Calculated properties

Crystal	System	Functional	Remark	Mean bond distance around La [Å]	Shortest La–X bond (X = any bonded atom) [Å]	Effective number of nearest neighbors around La	Δr_max(La) from the ideal site [Å]	Mean bond distance around Lu [Å]	Shortest Lu–X bond (X = any bonded atom) [Å]
perovskite-phase LaLuO3	(001) epilayer, 0% equibiaxial strain, Pnma	r2SCAN+rVV10	not checked against measurements	2.485	2.366	5.8	0.30	2.188	2.176